First-principles data

Compound & Space group & System & Theory & Remark & Result \\
\hline
NaC4N3 & P-1 & B substituting for C (site 2 of 4), 12.5% B & DFT-PBEsol & doubtful & net spin magnetisation per cell 0.332 μB; maximum local spin moment 0.040 μB \\
Sc8C2Bi3Pb & Amm2 & - & DFT-r2SCAN & - & crystal density 6.620 g/cc; mean NN distance 2.482 Å; a 6.372 Å; cell length b 6.372 Å; length of lattice vector c 15.05 Å; average bond length from Pb to its 9 closest atoms 3.151 Å \\